PBEsol on r2SCAN+rVV10 geometries run on a free-standing (001) film of 6 cation layers cut from polar orthorhombic (Pca21) HfO2, polar axis c, 1×2 cell, with 2 × (OH⁻ added on the positive face and H⁺ added on the negative face), doped with 1 Be for Hf and 1 O vacancy per 52 Å² cell, dopants in the outermost cation layer at the polarization's negative face (remark: the same calculation in r2SCAN+rVV10 missed its lab check; includes a lasting rearrangement of the host; the doped film is only metastable with the dopants in the middle) finished: segregation energy from the film's middle (negative if favorable) = -1.964 eV per Be